First-principles data

crystal, space group, system, theory, remark, result
LiPd2FeO4, C2/m, +1% isotropic strain within the (010) plane, PET-OMat-S (machine-learned potential), -, energy relative to the unstrained structure 1.965 meV atom⁻¹; average in-plane stress (σxx + σyy)/2 (tensile > 0) 2.801 GPa
Au3CuSn4, P-3m1, +0.8% uniaxial strain parallel to [1-100], PET-MAD-S 1.6 (machine-learned potential), -, energy relative to the unstrained structure 0.216 meV atom⁻¹; tension-positive uniaxial stress 0.388 GPa
Ge2SSe, -, "sheet, +4% uniaxial strain along a shortest lattice vector", CHGNet 0.3.0 (machine-learned potential), doubtful: it relaxed to a cell whose proportions differ from the given one's by over 8%, energy relative to the unstrained structure 4.462 meV atom⁻¹; uniaxial stress (tension positive) 0.766 N/m
GeSi3O8, P2/m, -1.6% uniaxial strain parallel to [100], rigid-ion Morse (force field), -, energy relative to the unstrained structure 2.548 meV atom⁻¹; tension-positive uniaxial stress -6.008 GPa
GaAlN2, P3m1, -2.4% isotropic strain within the (0001) plane, GGA-PBE, -, energy relative to the unstrained structure 18.37 meV atom⁻¹; average in-plane stress (σxx + σyy)/2 (tensile > 0) -11.26 GPa
KAsO2, Pbcm, -1% isotropic strain within the (100) plane, PW91, -, energy relative to the unstrained structure 1.037 meV atom⁻¹; average in-plane stress (σxx + σyy)/2 (tensile > 0) -0.869 GPa
W2Mo2S3Se5, P3m1, +1.6% isotropic strain within the (0001) plane, PBE+D3(BJ), -, energy relative to the unstrained structure 7.314 meV atom⁻¹; average in-plane stress (σxx + σyy)/2 (tensile > 0) 3.847 GPa
LuCoGa5, P4/mmm, -2% uniaxial strain parallel to [001], SevenNet-l3i5 (machine-learned potential), -, energy relative to the unstrained structure 1.959 meV atom⁻¹; tension-positive uniaxial stress -1.827 GPa
CsRbZrF6, P-3m1, +1.5% uniaxial strain parallel to [1-100], r²SCAN, -, energy relative to the unstrained structure 0.252 meV atom⁻¹; tension-positive uniaxial stress 0.493 GPa
K2AuAs, Cmcm, -1% isotropic strain within the (001) plane, PET-MAD-S 1.6 (machine-learned potential), -, energy relative to the unstrained structure 0.746 meV atom⁻¹; average in-plane stress (σxx + σyy)/2 (tensile > 0) -0.432 GPa
orthorhombic tridymite (SiO2), C2221, +4.5% uniaxial strain parallel to [010], CHGNet 0.3.0 (machine-learned potential), -, energy relative to the unstrained structure 3.761 meV atom⁻¹; tension-positive uniaxial stress 1.748 GPa
AgO4I, I-42m, "(001) biaxial strain, ε∥ = +2%, ε⊥ = 0", vdW-DF, -, energy relative to the unstrained structure 3.851 meV atom⁻¹; average in-plane stress (σxx + σyy)/2 (tensile > 0) 1.506 GPa
Ta3SnS6, P63/mcm, -0.8% isotropic strain within the (11-20) plane, GGA-PBEsol, -, energy relative to the unstrained structure 1.386 meV atom⁻¹; average in-plane stress (σxx + σyy)/2 (tensile > 0) -1.260 GPa
beta-SiC, -, -0.5% uniaxial strain parallel to [001], MEAM (force field), -, energy relative to the unstrained structure 0.256 meV atom⁻¹; tension-positive uniaxial stress -1.580 GPa
KLiNb2O6, R3m, -0.8% isotropic strain within the (0001) plane, r²SCAN, -, energy relative to the unstrained structure 0.935 meV atom⁻¹; average in-plane stress (σxx + σyy)/2 (tensile > 0) -1.190 GPa
InGaSe2, -, "2D form, biaxially strained in plane by +0.75%", r²SCAN, -, energy relative to the unstrained structure 0.846 meV atom⁻¹; average in-plane stress (tensile positive) 0.614 N/m